Calculations on Ir4Bi3AsS4 (R3) with HSE06 yield a computed band gap of 1.46 eV. Calculations on H_F in K₃SeO₄F (I4/mcm, No. 140) (1-in-4 replacement) with r²SCAN yield a lattice constant a of 7.316 Å, a lattice constant c of 11.44 Å, a mean distance from the doped site to its 6 nearest neighbours of 2.795 Å and a change in volume per atom of 1.030 %. Calculations on V_Ta⁰ in Ta-Rh-Ni compound TaRhNi₄ (F4̄3m, No. 216) (24-atom host supercell) with LDA yield a density of states within about 0.4 eV of the Fermi level of 1.455 states/eV per atom, a net spin moment of the cell of 0.001 μB and a largest spin moment on one atom of 0.000 μB. Calculations on Bi5SbTe2S7 (Cm) with MACE-MPA-0+D3(BJ) (machine-learned potential) yield a bulk modulus of 32 GPa. Calculations on the (110) facet of SrCu₃Ge₂ (strontium copper germanide) (C2/m, No. 12) (t_film = 11.6 Å) with HSE06 (remark: doubtful: it includes the strain energy of another functional's geometry) yield a surface energy of 1.03 J/m2. Calculations on the Cr-Pd compound CrPd₈ (I4/mmm, No. 139) with PET-OMat-S (machine-learned potential) (remark: not the ground state) yield a bulk modulus of 155 GPa. With vdW-DF2, we obtain for the (100) facet of MnCu₄S₅ (manganese copper sulfide) (I4̄, No. 82) (t_film = 16.2 Å) a net moment of 0.11 μB/atom. With r2SCAN+rVV10, we obtain for a neutral Ru-on-Ti antisite in K2TiRuO6 (Fm-3m) (40-atom cell, from the pure elements) a defect formation energy of 6.58 eV. With r²SCAN, we obtain for the (010) surface of Ni2Si (Pmmn) (7.5 Å film) a surface energy of 2.09 J/m2. With HSE06, we obtain for In3Al2Sb5 (R3m) a lattice constant a of 4.521 Å, a lattice constant c of 55.38 Å, a density of 5.118 g/cm³, a mean distance to the nearest neighbour of 2.732 Å and a shortest distance between two atoms of 2.666 Å. With TASK, we obtain for the (100) facet of RaAgSF (P4/nmm, No. 129) (t_film = 8.6 Å) an ionization energy of 3.83 eV. With GGA-PBEsol, we obtain for Co_Pt in Fe-Pt-Ni compound FePt₂Ni₉ (P4/mmm, No. 123) (1-in-8 replacement) a density of states within about 0.4 eV of the Fermi level of 1.255 states/eV per atom, a spin polarisation near the Fermi level of -51.17 %, a net spin moment of the cell of 38.59 μB and a largest spin moment on one atom of 2.879 μB. With GGA-PBEsol, we obtain for the (100) surface of TiWCu (P4/nmm) (7.8 Å film) a density of states within about 0.2 eV of the Fermi level of 0.960 states/eV per atom. Calculations on Si_Ge⁰ in Si₄C₃Ge (Pm, No. 6) (32-atom supercell, referenced to the pure elements) with PET-MAD-S 1.6 (machine-learned potential) yield a defect formation energy of -0.34 eV. Calculations on Sc₈Te (scandium telluride) (P6̄2m, No. 189) with HSE06 yield a density of states within about 0.4 eV of the Fermi level of 0.728 states/eV per atom. With LDA, we obtain for Hf₂Cu₂GeSiBi₂ (P4̄m2, No. 115) a density of states within about 0.4 eV of the Fermi level of 0.301 states/eV per atom.